At the r2SCAN level, an ordered alloy formed by replacing 1 out of every 8 In atoms with Cd in indium phosphide InP [#216] (In7CdP8 (F-43m), uncharged cell, pure shear stress on (111) along [11-2], other stresses zero) shows an energy increase ΔE relative to the unsheared crystal at 42% shear strain of 200.0 meV atom⁻¹ and an energy increase ΔE relative to the unsheared crystal at 45.5% shear strain of 225.0 meV atom⁻¹.